First-principles data

crystal, symmetry, case, theory, remark, substitution energy E_sub [eV]
intermetallic TaWMo2, "Fm-3m, no. 225", "point defect Fe_Mo, 1 in 16", LAK, doubtful: it includes the strain energy of another functional's geometry, 1.4
hcp metallic lithium, -, "point defect Cd_Li, 1 in 48", PET-MAD-S 1.6 (machine-learned potential), -, -0.8
chalcopyrite copper aluminum sulfide, "I-42d, no. 122", "point defect Cd_Cu, 1 in 8", PET-OMat-S (machine-learned potential), -, 0.7
intermetallic ZrTi5, "P-6m2, no. 187", "point defect Ta_Zr, 1 in 4", PET-OMat-S (machine-learned potential), -, 0.1
WVS2Se2, P-6m2, "Sb substituting for Se, 1 in 8", PET-OMat-S (machine-learned potential), doubtful: it includes the strain energy of another functional's geometry, 1.7
intermetallic PaIr3, "P4/mmm, no. 123", "point defect Ni_Ir (site 2 of 2), under +2.4% of biaxial strain in the (001) plane, 1 in 24", DFT (PBEsol), -, 0.6
AuAg3Cu8Sn4, Cm, "Cd substituting for Ag (next to 1 Ag, 7 Cu and 4 Sn), 1 in 6", DFT (PBE), -, 0.3
C2SiW, "P63mc, no. 186", "point defect In_Si, 1 in 8", DFT (PBE), -, 2.4
Ga4Al3As7, P1, "Se substituting for As (site 6 of 7), 1 in 14", DFT (PBE), doubtful: it includes the strain energy of another functional's geometry, 0.4
HfZr2TiSi4, Pm, "Nb substituting for Ti, 1 in 4", r2SCAN meta-GGA, -, 0.2
zirconium sulfocarbide MAX phase, "P63/mmc, no. 194", "point defect Sc_Zr, 1 in 16", PET-MAD-S 1.6 (machine-learned potential), -, -0.2
FeCoNi, I4mm, "Mn substituting for Co, 1 in 9", SevenNet-l3i5 (machine-learned potential), doubtful: it relaxed to a cell whose proportions differ from the given one's by over 8%, 0.4
SSeTi, -, "point defect P_Se in a sheet, 1 in 12", DFT (PBE), -, 1.6
GaAl5N6, P31m, "Pb substituting for Al (site 1 of 2), 1 in 15", r2SCAN meta-GGA, doubtful: it includes the strain energy of another functional's geometry, 7.2
BiSbSeTe2, "P1, no. 1", "point defect Sn_Bi (next to 4 Se and 2 Te), 1 in 6", optB86b-vdW, doubtful: it includes the strain energy of another functional's geometry, 0.1
Ge2HfO8Zr, "I-4, no. 82", "point defect Si_Ge (site 2 of 2), 1 in 4", DFT (PBEsol), -, -3.0
CPbTi2 MAX phase, -, "point defect Hf_Ti, 1 in 16", DFT (PBE), doubtful: it includes the strain energy of another functional's geometry, 0.1
ordered Sr0.25Ca0.75Mg2, "P3m1, no. 156", "point defect Na_Ca (next to 1 Ca, 12 Mg and 3 Sr), 1 in 9", PET-OMat-S (machine-learned potential), -, 0.4
W2B (tungsten hemiboride), "I4/mcm, no. 140", "point defect Fe_W, under -2% of biaxial strain in the (001) plane, 1 in 16", PET-OMat-S (machine-learned potential), -, 0.0
HfTiB4, P6/mmm, "Ag substituting for Ti, 1 in 4", PET-MAD-S 1.6 (machine-learned potential), -, 6.3
B2 IrAl, Pm-3m, "Fe substituting for Al, 1 in 16", DFT (PBE), doubtful: it includes the strain energy of another functional's geometry, 1.8
Fe7Co, Im-3m, "Mn substituting for Co, 1 in 4", DFT (PBEsol), -, 0.4
titanium tin oxide TiSnO4, "I-4m2, no. 119", "point defect In_Sn, 1 in 5", SevenNet-l3i5 (machine-learned potential), -, 1.2
MoS2Se2W, "P-6m2, no. 187", "point defect Nb_W, 1 in 4", PBE+D3(BJ), -, -1.0